Simulation summary

According to DFT-LDA, ordered AlSe₀.₇₅S₀.₂₅ in P3m1 has a harmonic mean of the directional hole effective masses of 0.418 mₑ.